Calculated properties

* hydroxylated bixbyite Y2O3(111), with 3.1 bridging OH per nm², reaction O-H* + O-Y(MeCp)2* → (O)2Y(MeCp)* + MeCpH (later ligand exchange; following O-H* + Y(MeCp)3 → O-Y(MeCp)2* + MeCpH; the grafted Y is bonded to one O and one OH of the surface), 1.94 nm² cell: r²SCAN+rVV10 outward dipole moment of the cell at the transition state relative to the unreacted surface 0.38 e Å, Hirshfeld charge Q_Hirsh (reacting O, TS) -0.47 e, Hirshfeld charge Q_Hirsh (reacting H, TS) 0.04 e, Hirshfeld charge Q_Hirsh (reacting Y, TS) 0.72 e
* α-cristobalite SiO2(101) with 4.9 single silanols per nm², reaction O-Si(OEt)3* + H2O2 → O-Si(OEt)2(OOH)* + EtOH (co-reactant's ligand exchange; following O-H* + Si(OEt)4 → O-Si(OEt)3* + EtOH; the grafted Si is bonded to one O of the surface), 1.63 nm² cell: r²SCAN+rVV10 outward dipole of the supercell after the reaction and removal of any gaseous by-product, minus that of the pre-reaction surface 0.03 e Å
* bare AlN(10-10), etch step CF3I(g) → CF2 (on 1 Al) + F (on 1 Al) + I (on 1 Al), where the CF2 is held only through its F, with no bond from its C to the surface (CF3I breaking its C-I bond), 0.93 nm² cell: r²SCAN+rVV10 (remark: a far lower form of the product probably exists) change Δp in the outward component of the cell's electric dipole moment from the starting surface to the final state with products adsorbed -0.08 e Å
* pristine (111) facet of bixbyite-phase In2O3, etch step ClF3(g) → ClF2 (on 1 In and 1 O) + F (on 2 In) (ClF3 breaking its Cl-F bond), 1.78 nm² surface cell: r²SCAN+rVV10 change Δp in the outward component of the cell's electric dipole moment from the starting surface to the final state with products adsorbed -0.09 e Å
* bare GaN(10-10), reaction TiCl4 → TiCl3* + Cl* (dissociative adsorption), 0.99 nm² supercell: r²SCAN+rVV10 (remark: other bonds change too; the saddle covers only a later part of the step) outward dipole moment of the cell at the transition state relative to the unreacted surface -0.42 e Å
* β-Si3N4(0001) with 6.0 × 10¹⁴ F/cm² and 6.0 × 10¹⁴ NH/cm², etch step H(g) → H (on the site's own Si), with the surface's N-Si parted (the first reaction of H• near the Si-N back bond (to *NH) of (*N)2(*NH)SiF), 1.50 nm² surface cell: r²SCAN+rVV10 change Δp in the outward component of the cell's electric dipole moment from the starting surface to the final state with products adsorbed -0.07 e Å
* H-terminated Si(110) (one H per surface Si atom), etch step I2(g) → I (on a further Si) + I (on a further Si), with the surface's Si-Si parted, and Si-H formed (the first reaction of I2 near the Si-Si back bond of (*Si)(*SiH)2SiI), 1.25 nm² surface cell: r²SCAN+rVV10 change Δp in the outward component of the cell's electric dipole moment from the starting surface to the final state with products adsorbed -0.52 e Å
* hydrogen-passivated Ge(100)-2×1 surface with one hydrogen atom on each dimer atom, etch step (*Ge)GeH3 + *Ge-H → *Ge + *Ge + GeH4(g) (GeH4 leaving, with a neighbour's H; once the site has reacted with 2 H2), 1.28 nm² surface cell: r²SCAN+rVV10 outward dipole moment of the cell at the TS relative to the unreacted surface 0.16 e Å, net charge on the reacting H atom at the transition state from Hirshfeld population analysis -0.08 e
* Si0.5Ge0.5(100)-2×1 with one H saturating the dangling bond of each dimer atom, etch step (*Ge)2(*SiH)Ge• + HBr(g) → (*Ge)2(*SiH)GeBr + H(g) (the dangling bond taking Br from HBr), 1.22 nm² surface cell: r²SCAN+rVV10 (remark: one random arrangement of the alloy) Δμ⊥ per cell (outward positive, post-step minus pre-step surface, any gas product gone) -0.20 e Å
* H/Si(001)-(2×1) surface subjected to −3.0% in-plane biaxial strain, neutral Bi atom on Si's site, 2.22 nm² supercell: r²SCAN+rVV10 (remark: the dopant has lost some of that site's bonds) change in the cell's outward dipole (with Bi in the top atomic layer, from the slab with Bi in the ninth atomic layer) 0.12 e Å
* hydroxylated α-Al2O3 (0001) with a bridging OH density of 15.3 nm⁻², reaction O-AlMeCl* + H2O2 → O-AlCl(OMe)* + H2O (oxidant's insertion; following O-H* + AlMe2Cl → O-AlMeCl* + CH4; the grafted Al is bonded to one O and two OH of the surface), 1.37 nm² supercell: r²SCAN+rVV10 (remark: a structure isn't fully relaxed) outward dipole moment of the cell at the transition state relative to the unreacted surface -0.01 e Å
* hydroxylated β-Ga2O3(010) with 5.8 terminal and 5.8 bridging OH per nm², etch step *Ga + *OH + HF(g) + HF(g) → *Ga-F + HF(g) + H2O(g) (HF turning OH into H2O, with a second HF as the proton's relay), 1.37 nm² surface cell: r²SCAN+rVV10 Δμ⊥ per cell (outward positive, post-step minus pre-step surface, any gas product gone) -0.15 e Å
* (-111) surface of monoclinic HfO2, hydroxylated with 2.3 terminal and 2.3 bridging OH per nm², reaction O-H* + O-SiH3* → (O)2SiH2* + H2 (later ligand exchange; following O-H* + SiH3(NiPr2) → O-SiH3* + HNiPr2; the grafted Si is bonded to two O of the surface), 1.31 nm² supercell: r²SCAN+rVV10 (remark: the saddle covers only a later part of the step) outward dipole moment of the cell at the transition state relative to the unreacted surface 0.02 e Å
* clean (110)-oriented InP surface, reaction Bi(CH3)3(g) → Bi(CH3)2* + CH3* (dissociative adsorption; Bi(CH3)2 goes to the P atom and CH3 to the In atom) at two bonded surface atoms (bare In and bare P), 1.47 nm² supercell: r²SCAN+rVV10 outward dipole moment of the cell at the transition state relative to the unreacted surface 0.60 e Å, surface-normal dipole change per cell (outward positive), from the surface before the step to the adsorbed products 0.34 e Å